stibnite (Sb2S3) / MGGAC / median of the optical transition energies: 3.955 eV